MgGaAlSe₂Te₂ in C2, no. 5 / LDA / hole effective mass (harmonic mean over directions): 0.305 m_e
LiLa₂TaO₆ in R3̄, no. 148 / r2SCAN / hole effective mass (harmonic mean over directions): 1.400 m_e
CsK₂AsO₄ in I4̄2m, no. 121 / PBEsol (remark: doubtful) / hole effective mass (harmonic mean over directions): 3.326 m_e
BeCd2Te3 in Cmc21 / EV93 / hole effective mass (harmonic mean over directions): 0.325 m_e
InGa₂S₂Se in Cm, no. 8 / r²SCAN-L / hole effective mass (harmonic mean over directions): 0.729 m_e
SrAu2SnSeS3 in P1 / PBEsol / hole effective mass (harmonic mean over directions): 0.528 m_e
Mn₂Ta₂O₇ in C2/m, no. 12 / MVS (remark: not the ground state; doubtful) / hole effective mass (harmonic mean over directions): 1.946 m_e
SrCO3 in P21/m / TPSS / hole effective mass (harmonic mean over directions): 2.055 m_e